Within PBEsol, Hf4AlN2 (space group Cmcm, no. 63) is found to have a formation energy of -1.21 eV/atom.
Within r²SCAN+rVV10, Tl2MnCl4 (space group P2_1/m, no. 11) is found to have a formation energy of -1.39 eV/atom.
orthorhombic yttrium indium oxide was studied in r²SCAN+rVV10, where its formation energy equals -2.88 eV/atom.
Dy2Ho2Ir3 (space group I2_13, no. 199) (nonmagnetic calculation) was studied in r2SCAN, where its formation energy equals -0.87 eV/atom.
Ba24Mn7SbO40 (space group Imm2, no. 44) was studied in r²SCAN+U, where its formation energy equals -2.63 eV/atom.
Within r2SCAN, YSc2N3 (space group P-3m1) is found to have a formation energy of -2.05 eV/atom.
Within r2SCAN, beta-zirconium (space group Im-3m, no. 229) (nonmagnetic calculation) is found to have a formation energy of 0.13 eV/atom.
Within r2SCAN, ScTa5C5 (space group Cm, no. 8) (nonmagnetic calculation) is found to have a formation energy of -0.72 eV/atom.
Nb11W5 (space group Pm-3m) was studied in r2SCAN, where its formation energy equals -0.02 eV/atom.
Within r2SCAN, YCd2Sn (space group P4/mmm, no. 123) is found to have a formation energy of -0.46 eV/atom.
CoPd2Te2 (space group Ibam) was studied in r²SCAN+rVV10, where its formation energy equals -0.25 eV/atom.
HgZn7P8Se8S16 (space group C2) was studied in r²SCAN+D4, where its formation energy equals -0.45 eV/atom.
Within r²SCANh, BiGa26N27 (space group Fm-3m, no. 225) is found to have a formation energy of -0.11 eV/atom.
Sr5Ga6O14 (space group P2_1/c, no. 14) was studied in r2SCAN, where its formation energy equals -2.56 eV/atom.
Ca2NiRh3 (space group R-3m, no. 166) was studied in r2SCAN, where its formation energy equals -0.40 eV/atom.
Within r2SCAN, TiCoRh2 (space group P4/mmm, no. 123) (nonmagnetic calculation) is found to have a formation energy of -0.16 eV/atom.